Simulation summary

Within HSE06, the In_{Ge}-V_{Ge} complex in alpha-germanium (at the measured lattice, charge -2, spin 1/2, about C2h symmetry, nucleus: Ge with 3 Ge at 2.45 to 2.50 Å and 1 In at 2.86 Å, with the most spin, mean of 4 alike) (remark: probably depends on the cell's size; sensitive to the k-mesh; the isotropic part lacks core polarization) is found to have an isotropic ⁷³Ge hyperfine coupling a of -57.3 MHz and an axial ⁷³Ge hyperfine coupling b (A∥ = a + 2b) of -5.36 MHz.